Within HSE12s, a neutral oxygen vacancy (VO) (next to 1 Mo and 1 Ti) in Ba3Ti2MoO9 [P-3m1] (supercell of 30 atoms) is found to have an average DOS within approximately ±0.4 eV of the Fermi level of 0.241 states/eV per atom.